Simulation summary

formula & symmetry & case & method & remark & result \\
\hline
β-FeB & - & (001) surface, slab thickness = 4.0 Å & r2SCAN & - & magnetic moment 1.09 μB per atom \\
Ge3SeS2 & Ima2, No. 46 & - & r2SCAN+rVV10 & - & density of states within about 0.4 eV of the Fermi energy 0.075 states/eV per atom; mixing energy relative to GeS and GeSe in the Amm2 structure 2.482 meV/atom \\
La2AsTe & P4/mmm, No. 123 & (110) surface, slab thickness = 9.4 Å & PBEsol & doubtful & density of states within about 0.2 eV of the Fermi energy 0.346 states/eV per atom \\
SnMnTl2Cl6 & R-3, No. 148 & - & r2SCAN+rVV10 & not the ground state & maximum atom-resolved spin moment 4.518 Bohr magnetons \\
RhTi2 & I4/mmm, No. 139 & (001) surface, slab thickness = 14.5 Å & r2SCAN-L & - & density of states within about 0.2 eV of the Fermi energy 1.197 states/eV per atom \\
Nb3Se & Pm-3n, No. 223 & - & r2SCAN & - & theoretical bandgap energy 0.00 eV \\
Sn4Pt & P4/nbm, No. 125 & (101) surface, slab thickness = 8.5 Å & r2SCAN & - & specific surface energy 0.47 J m⁻² \\
Li & - & (0001) film, about 15 Å thick, with Mg for the outermost Li & PBEsol & - & average nearest-neighbour interatomic distance 3.057 Å; height difference Δz between the highest and lowest atoms 12.59 Å; nearest-neighbour distance from a substitution site to the rest of the slab 3.081 Å \\